Simulation summary

With r²SCAN + SOC, we obtain for hole carriers in Hf2Ni2GaSb (I-42d) (remark: The undoped crystal's own electrons and holes change the coefficient by 10 μV/K or more up to 10¹⁹ per cm³ at 600 K and up to 10²⁰ at 900 K, and the second set's often at heavier doping and lower temperature too. Those values, of which some even have their sign reversed, hang on the gap, and on giving electrons and holes the same relaxation time. HSE06 gives these bands a gap of 0.50 eV) a Seebeck coefficient (1e+18 cm⁻³ doping, 600 K) of 151 μV/K, a Seebeck coefficient (1e+19 cm⁻³ doping, 600 K) of 484 μV/K, a Seebeck coefficient (1e+20 cm⁻³ doping, 600 K) of 309 μV/K and a Seebeck coefficient (1e+21 cm⁻³ doping, 600 K) of 131 μV/K. With r²SCAN + SOC, we obtain for electrons in SrZr4(AsO4)6 (R-3) a Seebeck coefficient (1e+18 cm⁻³ doping, 600 K) of -736 μV/K, a Seebeck coefficient (1e+19 cm⁻³ doping, 600 K) of -538 μV/K, a Seebeck coefficient (1e+20 cm⁻³ doping, 600 K) of -339 μV/K and a Seebeck coefficient (1e+21 cm⁻³ doping, 600 K) of -145 μV/K. With r²SCAN + SOC, we obtain for holes in NaBaSbS3 (P21/c) a Seebeck coefficient (1e+18 cm⁻³ doping, 600 K) of 637 μV/K, a Seebeck coefficient (1e+19 cm⁻³ doping, 600 K) of 439 μV/K, a Seebeck coefficient (1e+20 cm⁻³ doping, 600 K) of 248 μV/K and a Seebeck coefficient (1e+21 cm⁻³ doping, 600 K) of 85 μV/K. Calculations on hole carriers in MgAl4O7 (C2/c) with HSE06 + SOC yield a Seebeck coefficient (1e+18 cm⁻³ doping, 600 K) of 780 μV/K, a Seebeck coefficient (1e+19 cm⁻³ doping, 600 K) of 582 μV/K, a Seebeck coefficient (1e+20 cm⁻³ doping, 600 K) of 385 μV/K and a Seebeck coefficient (1e+21 cm⁻³ doping, 600 K) of 203 μV/K. With r²SCAN + SOC, we obtain for mobile electrons in BaGaGeH (P3m1) (remark: The undoped crystal's own electrons and holes change the coefficient by 10 μV/K or more up to 10¹⁸ per cm³ at 900 K, and the second set's often at heavier doping and lower temperature too. Those values hang on the gap, and on giving electrons and holes the same relaxation time. r2SCAN usually makes a gap too narrow. HSE06 gives these bands a gap of 0.81 eV) a Seebeck coefficient (1e+18 cm⁻³ doping, 600 K) of -356 μV/K, a Seebeck coefficient (1e+19 cm⁻³ doping, 600 K) of -226 μV/K and a Seebeck coefficient (1e+20 cm⁻³ doping, 600 K) of -160 μV/K. With HSE06 + SOC, we obtain for holes in Na2Ba2B10O17(OH)2 (C2) (remark: The holes are so heavy that they may hop rather than move in bands, which the calculation assumes) a Seebeck coefficient (1e+18 cm⁻³ doping, 600 K) of 752 μV/K, a Seebeck coefficient (1e+19 cm⁻³ doping, 600 K) of 553 μV/K, a Seebeck coefficient (1e+20 cm⁻³ doping, 600 K) of 354 μV/K and a Seebeck coefficient (1e+21 cm⁻³ doping, 600 K) of 144 μV/K. Calculations on holes in BaMg5Sb4 (P-3m1) with HSE06 + SOC yield a Seebeck coefficient (1e+18 cm⁻³ doping, 600 K) of 467 μV/K, a Seebeck coefficient (1e+19 cm⁻³ doping, 600 K) of 285 μV/K, a Seebeck coefficient (1e+20 cm⁻³ doping, 600 K) of 135 μV/K and a Seebeck coefficient (1e+21 cm⁻³ doping, 600 K) of 41 μV/K. With HSE06 + SOC, we obtain for hole carriers in HfNb(PO4)3 (R3c) (remark: The holes are so heavy that they may hop rather than move in bands, which the calculation assumes) a Seebeck coefficient (1e+18 cm⁻³ doping, 600 K) of 801 μV/K, a Seebeck coefficient (1e+19 cm⁻³ doping, 600 K) of 603 μV/K, a Seebeck coefficient (1e+20 cm⁻³ doping, 600 K) of 404 μV/K and a Seebeck coefficient (1e+21 cm⁻³ doping, 600 K) of 205 μV/K. With HSE06 + SOC, we obtain for mobile electrons in Y6TeO12 (R-3) a Seebeck coefficient (1e+18 cm⁻³ doping, 600 K) of -560 μV/K, a Seebeck coefficient (1e+19 cm⁻³ doping, 600 K) of -363 μV/K, a Seebeck coefficient (1e+20 cm⁻³ doping, 600 K) of -179 μV/K and a Seebeck coefficient (1e+21 cm⁻³ doping, 600 K) of -55 μV/K. With HSE06 + SOC, we obtain for electrons in MoAlB MAB phase (Cmcm) a Seebeck coefficient (1e+18 cm⁻³ doping, 600 K) of -18 μV/K, a Seebeck coefficient (1e+19 cm⁻³ doping, 600 K) of -18 μV/K, a Seebeck coefficient (1e+20 cm⁻³ doping, 600 K) of -17 μV/K and a Seebeck coefficient (1e+21 cm⁻³ doping, 600 K) of -13 μV/K. With HSE06 + SOC, we obtain for electrons in BaSr(O2)2 (C2/m) a Seebeck coefficient (1e+18 cm⁻³ doping, 600 K) of -601 μV/K, a Seebeck coefficient (1e+19 cm⁻³ doping, 600 K) of -404 μV/K, a Seebeck coefficient (1e+20 cm⁻³ doping, 600 K) of -224 μV/K and a Seebeck coefficient (1e+21 cm⁻³ doping, 600 K) of -120 μV/K. With HSE06 + SOC, we obtain for mobile electrons in diselenium pentoxide (P2_1/c) a Seebeck coefficient (1e+18 cm⁻³ doping, 600 K) of -740 μV/K, a Seebeck coefficient (1e+19 cm⁻³ doping, 600 K) of -541 μV/K, a Seebeck coefficient (1e+20 cm⁻³ doping, 600 K) of -344 μV/K and a Seebeck coefficient (1e+21 cm⁻³ doping, 600 K) of -152 μV/K.